With HSE06, we obtain for V_O with added Se near the a-SiO2/a-InGaZnO4 interface (0.8 Å into the amorphous InGaZnO4 from interface 1) (remark: one site in one model; a lower structure may be missing; includes a wider rearrangement of the stack; not checked against measurements) a passivation reaction energy (negative if exothermic) exchanging atoms with trigonal Se (Fermi level at mid-gap of amorphous InGaZnO4) of 0.63 eV and a passivation energy by reaction with H2Se and release of H2, negative if exothermic, Fermi level at midgap of amorphous InGaZnO4 of 0.62 eV.